| Formula | Case | Functional | Remark | log10 r (r in s⁻¹ per free site) from the gas phase at 1 Torr, 150 °C | log10 r (r in s⁻¹ per free site) from the gas phase at 1 Torr, 250 °C | log10 r (r in s⁻¹ per free site) from the gas phase at 1 Torr, 350 °C | log10 of the rate coefficient in s⁻¹ for crossing the activation barrier from the adsorbed state, 150 °C | log10 of the rate coefficient in s⁻¹ for crossing the activation barrier from the adsorbed state, 250 °C | log10 of the rate coefficient in s⁻¹ for crossing the activation barrier from the adsorbed state, 350 °C |
|---|---|---|---|---|---|---|---|---|---|
| fluorinated α-Al2O3 (0001) surface with an F coverage of 15.3 nm⁻² | ligand transfer F* + SnCl4 → Cl* + SnFCl3, which hands Cl to a top Al atom (originally bonded to 3 O and 3 F), 1.37 nm² cell | transition-state theory on ωB97M-V//r²SCAN+rVV10 | r2SCAN+rVV10 missed its lab check on barriers; a lower path may exist; a surface atom is also pulled from its site; the products lie above the transition state | -26.6 | -21.1 | -17.4 | -19.2 | -13.0 | -8.9 |